Q: What does r²SCAN give for the cubic OsAcRb2O6 (110) surface in Fm-3m (6.1 Å film)?
A: The mean distance to the nearest neighbour is 2.105 Å, the distance between the film's outermost nuclei is 4.997 Å and the shortest distance between two atoms is 1.755 Å.

Q: What does HSE06 give for a neutral niobium vacancy (V_Nb) (8-fold site) in monoclinic Nb2Te3 in P2_1/m (30-atom cell, Te-rich) (remark: doubtful: it includes the strain energy of another functional's geometry)?
A: The defect formation energy is 0.02 eV.